α-Ti (P63/mmc), B migration by the interstitial mechanism, path: the lowest for long-range travel within one plane / r2SCAN / migration barrier 1.24 eV
diamond cubic Si (Fd-3m), vacancy of Si next to interstitial H, charge -1, spin 1, about C3v symmetry, nucleus: Si with 4 Si at 2.36 to 2.37 Å, 2.37 Å from the atom with the most spin, mean of 6 alike / DD-PBE0 on HSE06 geometries (remark: the ground state is unsure) / Voronoi spin population of the atom 0.047 electrons
Ir(111) slab with a p(2×2) array of O adatoms in threefold fcc positions (¼ monolayer), I atom (in HfI3; bonded to Hf) of reacted HfI4 (split into HfI3 (on Ir and O) and I (on Ir)), θ = 0.98 nm⁻² / RPBE ΔSCF on r2SCAN+rVV10 geometries (remark: its lab check passed, but had no case like this; other products may be lower; a charge-transfer final state, so the main line may lie higher) / E_B(I 3d5/2) (E_F = 0, calibrated to one experimental line) 618.90 eV
ZrO2(-111) (monoclinic, clean surface), C atom (in C2H6N; bonded to 3 H and N; 1.5 Å above the adsorbate-free surface's top heavy atom) of the adsorbed product of the step SiMe3(NMe2) → SiMe3* + NMe2*, θ = 0.75 nm⁻² / r2SCAN on r2SCAN+rVV10 geometries (remark: the product may have lower forms) / Bader effective charge of carbon in the ground state 0.32 e / final-state partial charge on C from Bader analysis, including the charge of the core hole -0.79 e / increase in the adsorbate's Bader electron population with the core hole (an overestimate of the charge transfer) 0.21
the reaction SiClI2* → SiI2* + Cl* on Si-terminated C49-TiSi2(021) (axes a < c < b) / rev-vdW-DF2 (remark: the barrier may be far too high, as the path may not begin at the reactant's lowest pose) / transition-state Cl–Si bond length for the bond being broken 2.24 Å / magnitude of the TS imaginary frequency with the slab atoms held fixed 21 1/cm / transition-state net Bader charge of the adsorbate -0.43 e / ΔE_ZPE‡ for the forward reaction 0.00 eV
amorphous InGaZnO4 with a low mass density of 5.53 g cm⁻³, Ga atom (bonded to 5 O at 1.83 to 2.11 Å), defect-free, melt-quenched sample 2 / r2SCAN (remark: such values missed their lab check; a learned potential made the glass) / ⁷¹Ga quadrupole coupling constant (C_Q) 21.2 MHz / quadrupole asymmetry parameter η 0.65
first transition state in the aqueous cleavage of the Ge-H bond of Ge(SiH3)F2-H (a cluster model of SiGe) by water, 3 further explicit waters, in pure water, associative path; at this point: Ge-O forms and H transfer / ωB97M-V/SMD//B3LYP-D4 / WBI of the Ge–H bond to the leaving group 0.88 / IAO charge on the central Ge atom 1.11 e / net atomic charge of the leaving H from IAO population analysis -0.13 e / Wiberg index for the partially formed Ge-O bond 0.30
the gas-phase reaction TiF2Cl2 → TiF2Cl + Cl / a collision-limit estimate on ωB97M-V//PBE0-D3(BJ) (remark: not checked against measurements) / log10 of an upper bound on the high-pressure rate constant in s⁻¹ at 200 °C -23.3 / log10 of an upper bound on the high-pressure rate constant in s⁻¹ at 300 °C -16.2 / log10 of an upper bound on the high-pressure rate constant in s⁻¹ at 400 °C -11.3
zinc-blende AlAs (F-43m), B interstitial defect (B_i), q = +1 / HSE06 (partly with r2SCAN force constants) + T-matrix (remark: not checked against measurements; the defect's scattering is probably a little low; a weak resonance can come from the cell's size; from a small supercell, whose images affect the defect strongly) / phonon-scattering resonance frequency f_res 1.9 THz
layered hexagonal (held flat) Al0.67Sc0.33N with B on 16.7% of the cation sites, clamped to the wurtzite phase's (0001) plane at +1% biaxial strain, one quasi-random Al24Sc16B8N48 cell / HSE06 on r2SCAN+rVV10 geometries (remark: this method missed its lab check) / calculated band gap (counting any defect levels) 2.76 eV
gas-phase reaction SiF(OH)3 → SiF(OH)2 + OH / PBE0-D3(BJ) / initial-state Si-O bond length for the ligand that is lost 1.627 Å / total bond order to the leaving ligand (Wiberg-Mayer analysis) 0.79 / reciprocal of the compliance constant of the bond that breaks 504 N/m / total Bader charge of the departing ligand in the reactant complex -0.82 e / vertical bond dissociation energy, electronic energy only 565 kJ/mol
a-InGaZnO (In:Ga:Zn = 2:1:1), O atom (bonded to 1 In and 2 Ga; 3.89 Å from the defect) at an O vacancy holding two H (charge +2; as one H on metal and a hydroxyl; the missing O was bonded to 3 In and 1 Zn; nearest metals Zn at 1.8 Å, In at 2.1 Å, In at 2.4 Å, In at 2.4 Å and Ga at 3.8 Å) / LAK on r2SCAN geometries (remark: such values missed their lab check; a learned potential made the glass) / nuclear quadrupole coupling constant C_Q of ¹⁷O 5.38 MHz
otherwise H-covered Si(110), reaction PH3(g) → PH2* + H* (dissociative adsorption) at two bonded surface atoms (bare Ge and bare Ge), 1.25 nm² cell / HSE06-D3(BJ)//r2SCAN+rVV10 with a CCSD(T) cluster correction (remark: not checked against measurements) / E_ads before reaction (negative = bound) -0.91 eV / ΔE_rxn from the separated reactants to the product -1.82 eV
gas-phase reaction SbH2(SH) → SbH + H2S / transition-state theory on ωB97M(2)//PBE0-D3(BJ) (remark: not checked against measurements; the products need a change of spin) / log10 of the high-pressure-limit unimolecular rate constant k∞ in s⁻¹ at 200 °C -5.6 / log10 of the high-pressure-limit unimolecular rate constant k∞ in s⁻¹ at 300 °C -2.2 / log10 of the high-pressure-limit unimolecular rate constant k∞ in s⁻¹ at 400 °C 0.1
bare molybdenum(110), reaction [C4H9O3P]H* + MoO2Cl2 → [C4H9O3P]MoO2Cl* + HCl at a full inhibitor layer of butylphosphonic acid (bound by BuPO3H2 → PC4H10O3* + ½ H2; 5.9 per nm²), less one molecule per cell,, 1.54 nm² periodic slab, gas held at 10 Pa / transition-state theory on rev-vdW-DF2//r2SCAN+rVV10 (remark: not checked against measurements; from a constrained structure, not a true saddle; the adsorbed precursor is ionized, so this holds only at about one per cell; the reference layer relaxed to a lower form; with estimated vibrations) / log10(r_net / s⁻¹) per site at 250 °C, competing reactions neglected -15.7 / log10(r_net / s⁻¹) per site at 400 °C, competing reactions neglected -12.5 / log10(r_net / s⁻¹) per site at 550 °C, competing reactions neglected -10.4
N on O's site in amorphous In-Ga-Zn oxide (In:Ga:Zn = 1:2:1), at an O site originally bonded to Ga at 1.84 Å, Ga at 1.87 Å, Zn at 2.33 Å / HISS (remark: a learned potential made the glass; not checked against measurements, and a related check on crystals missed; a single hole may be bound too weakly; one site in one model) / correlation energy U including structural relaxation 0.87 eV
MoCl5 adsorbed on amorphous Si3N4 with 4.3 NH2 and 4.3 NH per nm², coverage 0.86 per nm², intact / r2SCAN+rVV10 (remark: one small patch, and a learned potential made the glass; the surface is metastable, as it has a lower form) / sum of the net atomic Bader charges over the adsorbate -0.34 e / adsorption-induced vacuum level shift 1.48 eV / adsorbate magnetic moment, Hirshfeld spin analysis, magnitude 1.04 Bohr magnetons
Sc-doped polar orthorhombic ZrO2 (Pca2₁) with Sc on 6.25% of cation sites and charge-compensating vacancies on 1.56% of O sites, film orientation (111), biaxial strain -1%, one Zr30Sc2O63 SQS, switching path: uniform, via tetragonal / r2SCAN+rVV10 (remark: not checked against measurements; probably an upper bound) / switching barrier E_b 28.4 meV per formula unit
beta-Ga2O3 (C2/m), Ga vacancy (V_Ga), Ga site, CN = 4 (O), d_avg = 1.84 Å, M = 1 μB (q = 0), 2 μB (q = -1), metastable at q = 0 / HISS (remark: one charge is never the lowest (negative U); may be a broken-symmetry spin state; this method missed its lab check) / ε(0/-1) − E_v 1.69 eV / E_c − ε(0/-1) 3.70 eV
Ge(110) surface with all other surface sites capped by H, reaction SiH3Cl(g) → SiH2Cl* + H* (dissociative adsorption) at two bonded surface atoms (bare Ge and bare Ge), surface cell area 1.36 nm² / HSE06-D3(BJ)//r2SCAN+rVV10 with a CCSD(T) cluster correction (remark: not checked against measurements) / E_ads before reaction (negative = bound) -0.38 eV / ΔE_rxn from the separated reactants to the product -1.79 eV
bare ruthenium(0001), reaction [I]* + Hf(NMe2)4 → NMe2* + [I]Hf(NMe2)3* (Hf(NMe2)4 = tetrakis(dimethylamido)hafnium) at a full inhibitor layer of iodoethane (bound by EtI → C2H4* + I* + ½ H2; 2.5 per nm²), less one molecule per cell,, 1.57 nm² periodic slab, gas held at 10 Pa / transition-state theory on optB88-vdW//r2SCAN+rVV10 (remark: not checked against measurements; the product can fall back, so it assumes a further step that takes 1 s; with estimated vibrations) / log10(r_net / s⁻¹) per site at 150 °C, competing reactions neglected -12.6 / log10(r_net / s⁻¹) per site at 250 °C, competing reactions neglected -14.0 / log10(r_net / s⁻¹) per site at 350 °C, competing reactions neglected -15.0
adlayer of atomic Si on Si-terminated TiSi(210) (axes b < c < a), 0.97 nm² surface supercell / RPBE//rev-vdW-DF2 (remark: not checked against measurements; lies above a mixture of thinner and denser layers in rev-vdW-DF2) / mean energy of formation per adsorbate from SiH4(g) and H2(g) at 4.1 per nm² 0.05 eV / mean energy of formation per adsorbate from SiH4(g) and H2(g) at 6.2 per nm² 0.07 eV / mean energy of formation per adsorbate from SiH4(g) and H2(g) at 8.2 per nm² 0.08 eV / mean energy of formation per adsorbate from SiH4(g) and H2(g) at 10.3 per nm² 0.04 eV / mean energy of formation per adsorbate from SiH4(g) and H2(g) at 12.3 per nm² 0.04 eV
zinc-blende GaP (F-43m), Ni interstitial defect (Ni_i) / HSE06 (remark: a lower state may be missing; this method missed its lab check on levels) / ZPL energy for electron capture by the +1 charge state 1.53 eV / lattice reorganization energy λ (e⁻ capture, initial q = +1) 0.20 eV / mean energy of the phonons coupled to electron capture by a center of charge +1 28 meV / lower bound on the Huang–Rhys factor S for electron capture in charge state +1 7.1 / classical activation energy for non-radiative electron capture by a centre of charge +1 2.18 eV / luminescence peak if a centre of charge +1 captures an electron radiatively 1.33 eV
C6H6(ads) on Si-terminated WSi2(112), tetragonal phase / r2SCAN+rVV10//rev-vdW-DF2 (remark: the same calculation in rev-vdW-DF2 missed its lab check on binding energies) / free energy of adsorption with harmonic vibrational contributions at 200 °C and 10 Pa 0.18 eV / free energy of adsorption with harmonic vibrational contributions at 300 °C and 10 Pa 0.44 eV / free energy of adsorption with harmonic vibrational contributions at 400 °C and 10 Pa 0.70 eV